{"formula": "rock-salt SnP", "sg": "Fm-3m, #225", "xc": "r2SCAN", "rms Fermi velocity [10⁵ m/s]": 14.65, "ωp,a [eV]": 8.87, "plasma frequency ωp along b [eV]": 8.87, "unscreened plasma frequency along c [eV]": 8.87}